With DFT (r2SCAN), we obtain for B in an interstitial position in Al (#225) a relaxation volume in a 216-site supercell of 11.6 Å^3 and a d_min(defect–Al) of 2.12 Å.

With DFT (LDA), we obtain for cubic rocksalt (B1) AlN with magnesium and silicon substituting 8.33% and 8.33% of the cations, respectively (stress-free, one quasi-random Al40Mg4Si4N48 cell) (remark: the same calculation in HSE06 missed its lab check) a calculated electronic band gap (counting any defect levels) of 3.83 eV.